Simulation summary

r2SCAN+rVV10 gives PtBaS₆ (space group P1̄) a C24 of 3.9 GPa, a C25 of -1.7 GPa, a C26 of -5.6 GPa, a C34 of 3.3 GPa, a C35 of -3.5 GPa and a C36 of -0.2 GPa.
r2SCAN+rVV10 gives LiBrF₆ (space group C2/m) an EFG Vzz (Li) of 0.014 ×10²¹ V/m², a ηQ(Li) of 0.22, an absolute value of eQV_zz/h at the lithium nucleus of 0.013 MHz, a highest nuclear quadrupole resonance frequency of lithium of 0.007 MHz, an EFG Vzz (Br) of 4.67 ×10²¹ V/m² and a ηQ(Br) of 0.39.
r2SCAN predicts that AuPtCaSr (space group Amm2) has a closest Pt–Au contact distance of 2.83 Å, a closest Sr–Pt contact distance of 3.08 Å and a closest Ca–Pt contact distance of 3.12 Å.
r2SCAN gives Ru₂FeTa (space group Fm3̄m) (remark: metallic, and in good metals electrons carry most of the heat) an electronic thermal conductivity at room temperature from the Wiedemann–Franz law (PBEsol) of 46 W m⁻¹ K⁻¹, a B/G of 2.08, a longitudinal acoustic velocity of 5.76 km/s, a transverse speed of sound of 3.12 km/s, a vm of 3.48 km/s, a Debye characteristic temperature of 425 K and a lower limit of lattice thermal conductivity of 1.1 W m⁻¹ K⁻¹.
r2SCAN+rVV10 predicts that BiAgK₂ (space group Cmcm) has an effective electron mass in the b direction of 0.21 m_e, a c-axis electron effective mass of 0.21 m_e and an electron m* (∥ a) of 0.36 m_e.
r2SCAN+U+rVV10 gives AcMnCsBr₆ (space group P3̄1c) an average atomic basin volume of cesium from Bader analysis of 40.4 Å3, an average atomic basin volume of manganese from Bader analysis of 12.5 Å3, an average atomic basin volume of actinium from Bader analysis of 25.9 Å3 and an average atomic basin volume of bromine from Bader analysis of 43.0 Å3.
r2SCAN gives SrTaO2N (space group Cc) a C11 of 235 GPa, a C12 of 114 GPa, a C13 of 72.3 GPa, a C22 of 311 GPa, a C23 of 114 GPa and a C33 of 351 GPa.
r2SCAN predicts that Ca2Ag2Zn15 (space group R-3m) has a mean atomic volume of 16.1 Å³ per atom.
r2SCAN+rVV10 predicts that ZrSe₂ (space group I4/m) has a calculated derivative of the smallest direct gap with respect to ln V of 3.59 eV and a modulus of hydrostatic compression of 37.5 GPa.
HSE06 predicts that C2H6ClN5O4 (space group P-1) has a calculated energy band gap of 5.69 eV.
r2SCAN gives Ga₂PdNi (space group P2₁) a width of the hyperbolic frequency range of 0.00 eV and an absorptive part ε2 of the interband dielectric function averaged from 800 to 2500 nm of 35.
r2SCAN+U gives MoLaBa₂O₆ (space group C2/m) a band-gap shift per unit pressure of -9.5 meV/GPa, a calculated dE_g/d ln V of 1.21 eV, a calculated derivative of the smallest direct gap with respect to ln V of 0.94 eV, a d ln M/d ln V of 0.34 and a modulus of hydrostatic compression of 128 GPa.
r2SCAN+U gives V₄GaLiO₈ (space group I4̄) an average atomic basin volume of lithium from Bader analysis of 3.0 Å3, an average atomic basin volume of gallium from Bader analysis of 9.1 Å3, an average atomic basin volume of vanadium from Bader analysis of 7.8 Å3 and an average atomic basin volume of oxygen from Bader analysis of 12.7 Å3.
r2SCAN gives AlW₆Si (space group Pm3̄) an ε2 at 3 eV excluding the intraband (Drude) term of 22 and an ε2 at 5 eV excluding the intraband (Drude) term of 16.
r2SCAN+rVV10 gives MgTlKBr₄ (space group P2₁/m) an energy above hull (E_hull) of 50 meV/atom, an atomization energy per atom of 3.11 eV atom⁻¹, a density of 4.18 g/cm3 and a formation energy with SOC of -1.507 eV atom⁻¹.
r2SCAN+rVV10 gives Tl3ErSc2Te6 (space group C2/m) a closest Sc–Te contact distance of 2.95 Å, a closest Er–Te contact distance of 3.03 Å and a closest Tl–Te contact distance of 3.38 Å.